[HSE] Sc5GeSe5 in C2/m, (100) surface, 17.1 Å film: work function = 3.57 eV
[r²SCAN] TiNbSi4 in F222, (110) face, film thickness 8.3 Å: work function = 4.23 eV
[BLYP] La4InTe3 in I4/mmm, (100) face, film thickness 6.4 Å: work function = 2.64 eV
[MS-B86bl] ZrTi3C2S2 in P3m1, (11-20) face, film thickness 8.1 Å: work function = 3.26 eV
[HSE] AgCu3Al2 in P3m1, (11-20) face, film thickness 6.9 Å (remark: doubtful): work function = 4.18 eV
[HSEsol] PdZrWSe6 in Cm, sheet, 2 layers (remark: doubtful): work function = 5.78 eV
[rev-vdW-DF2] TiBi2 in Fddd, (100) face, film thickness 5.7 Å: work function = 4.42 eV
[HSE] V4N2PAs in P-6m2, (11-20) face, film thickness 7.5 Å: work function = 4.71 eV